First-principles data

HSE06 on r2SCAN geometries predicts that an O atom (bonded to 1 In and 2 Zn; 2.55 Å from the defect) at an O vacancy holding one H (charge -1; as H on metal; the missing O was bonded to 1 In, 1 Ga and 2 Zn; nearest metals Zn at 1.7 Å, Zn at 1.8 Å, Ga at 1.8 Å, In at 2.6 Å and Zn at 3.3 Å) in amorphous InGaZnO4 generated with a cooling rate of 270 K/ps (remark: such values missed their lab check; a learned potential made the glass; it may ionize in a larger cell; metals trap two of the electrons, and in HSE06 such forms are almost never as stable as charge +1) has a quadrupole coupling C_Q of ¹⁷O of 3.43 MHz.